{"formula": "interface between Os(0001) and LaScO3(100)", "xc": "r²SCAN+rVV10 with HSE06 band edges", "Schottky barrier to the conduction band [eV]": 2.84}
{"formula": "Pm-3m RuAl(100) on Pnnm OsP2(010), fit 3", "xc": "r²SCAN+rVV10 with HSE06 band edges", "remark": "this method failed a lab check: a barrier's change between two metals on one substrate", "Schottky barrier to the conduction band [eV]": 0.391, "Schottky barrier to the valence band [eV]": 0.986}
{"formula": "interface between Ag(001) and BaO(110)", "xc": "r²SCAN+rVV10 with HSE06 band edges", "Schottky barrier to the conduction band [eV]": 0.950}
{"formula": "Pbam Ru5Si3(100) on Cm B4C(010)", "xc": "r²SCAN+rVV10 with HSE06 band edges", "remark": "this method failed a lab check: a barrier's change between two metals on one substrate", "Schottky barrier to the conduction band [eV]": 2.37, "Schottky barrier to the valence band [eV]": 1.42}
{"formula": "C15 MgCu2(111) contact on tetragonal BaSe3(100)", "xc": "r²SCAN+rVV10 with HSE06 band edges", "remark": "this method failed a lab check: a barrier's change between two metals on one substrate", "Schottky barrier to the conduction band [eV]": 1.01, "Schottky barrier to the valence band [eV]": 0.848}
{"formula": "body-centered tetragonal In(110) contact on tetragonal ZnGeP2(100)", "xc": "r²SCAN+rVV10 with HSE06 band edges", "remark": "this method failed a lab check: a barrier's change between two metals on one substrate", "Schottky barrier to the conduction band [eV]": 1.28, "Schottky barrier to the valence band [eV]": 0.589}
{"formula": "δ-NbN(100) contact on orthorhombic GaO2H(100)", "xc": "r²SCAN+rVV10 with HSE06 band edges", "remark": "this method failed a lab check: a barrier's change between two metals on one substrate", "Schottky barrier to the conduction band [eV]": 1.52, "Schottky barrier to the valence band [eV]": 4.01}
{"formula": "cubic VN(100) contact on TiO2(110) [P4_2/mnm]", "xc": "r²SCAN+rVV10 with HSE06 band edges", "remark": "this method failed a lab check: a barrier's change between two metals on one substrate", "Schottky barrier to the conduction band [eV]": 0.437, "Schottky barrier to the valence band [eV]": 2.94}
{"formula": "Pt3Si/SiGe(001) Schottky junction", "xc": "r²SCAN with HSE06 band edges", "Schottky barrier to the conduction band [eV]": 0.718, "Schottky barrier to the valence band [eV]": 0.317}
{"formula": "cubic YB6(111) contact on orthorhombic Ag2SO4(001)", "xc": "r²SCAN+rVV10 with HSE06 band edges", "remark": "this method failed a lab check: a barrier's change between two metals on one substrate", "Schottky barrier to the conduction band [eV]": 0.428, "Schottky barrier to the valence band [eV]": 2.73}
{"formula": "cubic TiN(100) contact on marcasite-type OsSb2(101)", "xc": "r²SCAN+rVV10 with HSE06 band edges", "remark": "this method failed a lab check: a barrier's change between two metals on one substrate", "Schottky barrier to the conduction band [eV]": 0.652, "Schottky barrier to the valence band [eV]": 0.233}
{"formula": "cubic ScAs(100) contact on zircon-type HfSiO4(101)", "xc": "r²SCAN+rVV10 with HSE06 band edges", "remark": "this method failed a lab check: a barrier's change between two metals on one substrate", "Schottky barrier to the conduction band [eV]": 3.38, "Schottky barrier to the valence band [eV]": 3.91}
{"formula": "GdSi/Ge(001) Schottky junction", "xc": "r²SCAN with HSE06 band edges", "remark": "4f levels left out", "Schottky barrier to the conduction band [eV]": 0.337, "Schottky barrier to the valence band [eV]": 0.315}
{"formula": "C49 ZrSi2(021) contact on trigonal La2O2S(0001)", "xc": "r²SCAN+rVV10 with HSE06 band edges", "remark": "this method failed a lab check: a barrier's change between two metals on one substrate", "Schottky barrier to the conduction band [eV]": 1.23, "Schottky barrier to the valence band [eV]": 2.86}
{"formula": "cubic CoSi(111) contact on monoclinic MnPS3(001)", "xc": "r²SCAN+rVV10 with HSE06 band edges", "remark": "this method failed a lab check: a barrier's change between two metals on one substrate", "Schottky barrier to the conduction band [eV]": 0.670, "Schottky barrier to the valence band [eV]": 2.32}
{"formula": "cubic TiN(100) contact on tetragonal InGaP2(100) [zincblende (110)]", "xc": "r²SCAN+rVV10 with HSE06 band edges", "remark": "this method failed a lab check: a barrier's change between two metals on one substrate", "Schottky barrier to the conduction band [eV]": 0.570, "Schottky barrier to the valence band [eV]": 1.21}
{"formula": "a-BaZrO3 deposited on 4H-SiC", "xc": "r²SCAN with hybrid band edges", "remark": "a learned potential made the glass; this method failed a lab check: barrier for electrons", "conduction band discontinuity (BaZrO3 relative to 4H-SiC) [eV]": 0.273}
{"formula": "orthorhombic Nb2B3(010) contact on monoclinic Te2O5(001)", "xc": "r²SCAN+rVV10 with HSE06 band edges", "remark": "this method failed a lab check: a barrier's change between two metals on one substrate", "Schottky barrier to the conduction band [eV]": 1.45, "Schottky barrier to the valence band [eV]": 1.89}
{"formula": "cubic YH2(111) contact on hexagonal GaN(0001)A", "xc": "r²SCAN+rVV10 with HSE06 band edges", "remark": "this method failed a lab check: a barrier's change between two metals on one substrate", "Schottky barrier to the conduction band [eV]": 1.12, "Schottky barrier to the valence band [eV]": 2.08}
{"formula": "Rh on InP(110)", "xc": "r²SCAN with HSE06 band edges", "remark": "this method failed a lab check: a barrier's change between two contacts on one III–V crystal; this method failed a lab check: a barrier's change between two nitrides or other such compounds on Si or Ge", "Schottky barrier to the conduction band [eV]": 0.358, "Schottky barrier to the valence band [eV]": 0.979, "lab value": "Rh on InP: Schottky barrier for holes 0.82 eV ((100) face, p-type, in hydrogen atmosphere)"}
{"formula": "fcc Al(100) contact on stannite Ag2ZnSnS4(001)", "xc": "r²SCAN+rVV10 with HSE06 band edges", "remark": "this method failed a lab check: a barrier's change between two metals on one substrate", "Schottky barrier to the conduction band [eV]": 0.391, "Schottky barrier to the valence band [eV]": 0.934}
{"formula": "fcc Ag(100) contact on orthorhombic SrSnO3(010)", "xc": "r²SCAN+rVV10 with HSE06 band edges", "remark": "this method failed a lab check: a barrier's change between two metals on one substrate", "Schottky barrier to the conduction band [eV]": 0.846, "Schottky barrier to the valence band [eV]": 2.73}
{"formula": "C15 ZrW2(110) contact on cubic GeTe(110)", "xc": "r²SCAN+rVV10 with HSE06 band edges", "remark": "this method failed a lab check: a barrier's change between two metals on one substrate", "Schottky barrier to the conduction band [eV]": 0.220, "Schottky barrier to the valence band [eV]": 0.0611}
{"formula": "fcc Au(110) contact on trigonal Ge2As2Te5(0001)", "xc": "r²SCAN+rVV10 with HSE06 band edges", "remark": "this method failed a lab check: a barrier's change between two metals on one substrate", "Schottky barrier to the conduction band [eV]": 0.0131, "Schottky barrier to the valence band [eV]": 0.439}
{"formula": "I4/mcm W2B(101) on F-43m AlSb(110)", "xc": "r²SCAN+rVV10 with HSE06 band edges", "remark": "this method failed a lab check: a barrier's change between two metals on one substrate", "Schottky barrier to the conduction band [eV]": 0.996, "Schottky barrier to the valence band [eV]": 0.558}
{"formula": "cubic CoSi2(110) contact on orthorhombic NdGaO3(100)", "xc": "r²SCAN+rVV10 with HSE06 band edges", "remark": "this method failed a lab check: a barrier's change between two metals on one substrate; 4f levels left out", "Schottky barrier to the conduction band [eV]": 2.61, "Schottky barrier to the valence band [eV]": 3.06}
{"formula": "fcc Au(111) contact on HfO2(010) [Pbca], coincidence cell 2", "xc": "r²SCAN+rVV10 with HSE06 band edges", "remark": "this method failed a lab check: a barrier's change between two metals on one substrate", "Schottky barrier to the conduction band [eV]": 2.32, "Schottky barrier to the valence band [eV]": 3.69, "lab value": "Au on HfO2: Schottky barrier for electrons 3.7 eV (ALD film on (100) Si, internal photoemission)"}
{"formula": "cubic HfRu(100) contact on orthorhombic Ag2BaSnS4(001)", "xc": "r²SCAN+rVV10 with HSE06 band edges", "remark": "this method failed a lab check: a barrier's change between two metals on one substrate", "Schottky barrier to the conduction band [eV]": 0.588, "Schottky barrier to the valence band [eV]": 0.732}
{"formula": "cementite-type Cr3C(011) contact on tetragonal Ba4As2O(001)", "xc": "r²SCAN+rVV10 with HSE06 band edges", "remark": "this method failed a lab check: a barrier's change between two metals on one substrate", "Schottky barrier to the conduction band [eV]": -0.0664, "Schottky barrier to the valence band [eV]": 1.20}
{"formula": "Pb on SiGe(110)", "xc": "r²SCAN with HSE06 band edges", "Schottky barrier to the conduction band [eV]": 0.853, "Schottky barrier to the valence band [eV]": 0.181}
{"formula": "cubic ScAs(100) contact on cubic AlP(100)", "xc": "r²SCAN+rVV10 with HSE06 band edges", "remark": "this method failed a lab check: a barrier's change between two metals on one substrate", "Schottky barrier to the conduction band [eV]": 1.40, "Schottky barrier to the valence band [eV]": 0.862}
{"formula": "P-6m2 WN(0001) on C2/c ZrMo2O8(20-1)", "xc": "r²SCAN+rVV10 with HSE06 band edges", "remark": "this method failed a lab check: a barrier's change between two metals on one substrate", "Schottky barrier to the conduction band [eV]": 0.515, "Schottky barrier to the valence band [eV]": 3.82}